Simulation summary

- BaNCSCl in P21/m, (010) surface, 11.4 Å film: DFT (PBEsol) average nearest-neighbor distance ⟨dNN⟩ 1.961 Å, film thickness measured between the outermost atomic centers 9.808 Å, closest atom–atom distance 1.184 Å
- monoclinic TiVSi4 in P2/c, No. 13, (001) facet, 5.8 Å thick: DFT-LDA average nearest-neighbor distance ⟨dNN⟩ 2.420 Å, film thickness measured between the outermost atomic centers 4.722 Å, closest atom–atom distance 2.399 Å